RuNi₃Si₈ (space group Pm-3m), (001) biaxial strain, ε = +1.6% by DFT (r2SCAN) -> phonon-limited basal-plane resistivity at 300 K 14.79 μΩ cm, c-axis electron-phonon resistivity at 300 K 17.43 μΩ cm, dimensionless electron–phonon coupling λel-ph 0.289, conduction-electron mean free path at 300 K 13.89 nm
ZrRuCoGa (space group F-43m) by WC -> computed band gap Eg 0.00 eV
spinel Mg₂GeO₄, P = 6 GPa by rigid-ion Morse (force field) -> lowest q = 0 optical phonon frequency ν_opt (minus sign if imaginary) 201.3 cm^-1
HfTaC₂ (space group R-3m) by DFT (r2SCAN) -> basal-plane ρλ 10.43 10⁻¹⁶ Ω m², ρ × λ parallel to the c axis 9.884 10⁻¹⁶ Ω m²